Compound & System & Functional & Remark & Emission width at 0 K (electron capture at charge +4) [eV] \\
\hline
sapphire (alumina) & C$_{O}$ defect, net spin moment: 0 μB for charge +4, 1 μB for charge +3 & r2SCAN & it has rearranged away from the named sites; the same atoms are lower as another defect; an unsure charge correction; such values missed their lab check & 0.86 \\